Computed values

Within PBEsol+D3(BJ), Al3GaN4 (space group P-43m) (remark: doubtful: it includes the strain energy of another functional's geometry) is found to have a mixing energy relative to AlN and GaN in the F-43m structure of 1.101 meV/atom.
Within PBE, AlGa7N8 (space group F-43m, #216) is found to have a mixing energy relative to AlN and GaN in the F-43m structure of 2.432 meV/atom.
Within PBE, CuAu-ordered AlGaN2 is found to have a mixing energy relative to AlN and GaN in the F-43m structure of 3.127 meV/atom.